Formula & Symmetry & System & Functional & Remark & Result \\
\hline
barium iridium oxide (Ba$_{7}$Ir$_{6}$O$_{19}$) & C2/m & - & r²SCAN & - & theoretical density 8.65 g/cm3; energy relative to competing phases 1 meV/atom; cohesion energy 5.37 eV per atom \\
Mn-Ni-Sn compound MnNiSn & F$\bar{4}$3m & - & r²SCAN & - & shear modulus 44 GPa; Young's modulus 115 GPa \\
CsO$_{24}$RbTi$_{4}$V$_{6}$ & R$\bar{3}$ & temperature: 300, mass of: Rb, mass: 204.4 & Boltzmann equation in r2SCAN+U, with Rb's mass set to 204.4 & - & κ$_{l}$,avg (300 K, BTE, r2SCAN+U, mass of one element modified) 1.36 W/mK; largest principal value of the r2SCAN+U BTE lattice thermal conductivity tensor at 300 K after mass substitution on one element 1.44 W/mK; lowest directional κ$_{L}$ at 300 K (r2SCAN+U, phonon BTE, one element's mass altered) 1.32 W/mK; ratio of κ$_{ph}$ in the most conductive direction to that in the least conductive at 300 K with one element assigned a different mass (BTE, r2SCAN with Hubbard U) 1.09; mean lattice thermal conductivity κ$_{l}$ at 300 K with all elements monoisotopic and one assigned a different mass (Boltzmann transport, r2SCAN with a Hubbard U) 1.36 W/mK; mean fractional linewidth ⟨Γ/ω⟩ at T = 300 K from the phonon BTE (r2SCAN+U, one element assigned a different mass) 5.54 % \\
Si5C2N4 & Cm & (101) surface & r²SCAN & - & specific surface energy 2.79 J/m2 \\
BeMgO$_{8}$Ti$_{2}$V$_{2}$ & P2$_{1}$ & - & r2SCAN+U & - & largest local moment 2.19 Bohr magnetons; saturation magnetisation μ_0M_s 0.00 T; energy of the lowest non-ferromagnetic order relative to the ferromagnetic state -6 meV per magnetic atom \\
YAg2Zn2V3O12 & I41/acd & - & r²SCAN & - & compression modulus 119 GPa \\
As$_{3}$SeSn$_{4}$ & I4/mmm & - & GGA-PBEsol & - & theoretical density 6.75 g/cm3; energy relative to competing phases 18 meV/atom; D(E$_{F}$) 0.36 per eV per atom \\
strontium nickel oxide (Sr$_{3}$NiO$_{4}$) & I4/mmm & - & HSE & - & calculated bandgap 4.08 eV \\
LiInGeO4 & P4122 & - & HSE & - & magnetization M 0.00 μ_B/atom \\
Li2HfTiRhIrGeSi & R3m & temperature: 900, bands: hse06, carriers: holes, doping: 19 & perturbation theory (r2SCAN) & - & high-frequency dielectric constant used as input to AMSET 16.7 \\
Al$_{4}$Be$_{24}$Co$_{4}$FeRuSi$_{2}$ & P3m1 & - & r²SCAN & - & theoretical density 4.11 g/cm3; energy relative to competing phases 1 meV/atom; cohesion energy 4.33 eV per atom \\
Re-Cu-Al compound Re$_{8}$CuAl$_{5}$ & P4/mmm & - & r²SCAN & - & shear modulus 140 GPa; Young's modulus 353 GPa \\
YPdSi2 & Cmcm & (041) surface & r2SCAN+rVV10 & - & WF 4.40 eV \\
In4Se & I4/m & (301) surface & r2SCAN+rVV10 & perhaps lowered by a distortion & specific surface energy 0.44 J/m2 \\
B2Hf2Tc (2 1 1) & P4/mbm & - & r²SCAN & - & specific surface energy 3.10 J/m2 \\
Hf-Nb-Mo compound HfNb$_{6}$Mo$_{5}$ & P3m1 & - & GGA-PBEsol & - & room-temperature resistivity 12.8 μΩ cm \\
As$_{2}$S$_{2}$Se & P2$_{1}$/c & - & r2SCAN+rVV10 & - & theoretical density 4.00 g/cm3; energy relative to competing phases -8 meV/atom; cohesion energy 3.17 eV per atom \\
Mg2Ni3O8 & C2/m & - & derived from AMSET without the carriers' screening of phonons (r2SCAN's bands fitted to HSE06's, with spin-orbit coupling), and from the phonons' Boltzmann equation (r2SCAN+U) & - & peak p-type ZT at 600 K with the lattice thermal conductivity scaled from 300 K 0.020 \\
KPo$_{4}$Te$_{3}$ & Pm$\bar{3}$m & - & GGA-PBEsol & - & theoretical density 7.57 g/cm3; energy relative to competing phases 48 meV/atom; D(E$_{F}$) 0.48 per eV per atom \\
K2Mg3Te4 & P1 & - & r2SCAN+rVV10 & - & piezoelectric coefficient e$_{33}$ along the direction of its maximum 0.10 C/m²; maximum longitudinal piezoelectric strain coefficient 4.2 pC/N; maximum longitudinal piezoelectric voltage coefficient 58.1 mV m/N; max. piezoelectric shear coefficient d$_{shear}$ 8.4 pC/N; hydrostatic piezoelectric charge coefficient 1.7 pC/N; maximum thickness-mode coupling k_t² for longitudinal bulk acoustic waves 0.4 % \\
Cs$_{2}$Ge$_{2}$HfO$_{6}$ (0001) surface & R$\bar{3}$m & - & r2SCAN+rVV10 & - & specific surface energy 1.10 J/m2 \\
AlB$_{2}$CrO$_{6}$ & R$\bar{3}$ & - & r²SCAN & the magnetic order is undecided & largest local moment 2.47 Bohr magnetons; saturation magnetisation μ_0M_s 0.42 T; energy of the lowest non-ferromagnetic order relative to the ferromagnetic state 0.0 meV per magnetic atom \\
calcium indium oxide (Ca$_{9}$In$_{3}$O$_{2}$) & P$\bar{3}$m1 & (10$\bar{1}$0) slab & r²SCAN & - & WF 2.77 eV \\
SrZn2Sb2 & Pnma & temperature: 300, bands: hse06, carriers: electrons, doping: 19 & phonons at Γ and the response to a field (r2SCAN+rVV10) & - & static relative permittivity supplied to AMSET 25.6; effective polar optical phonon energy ħω_po 16 meV \\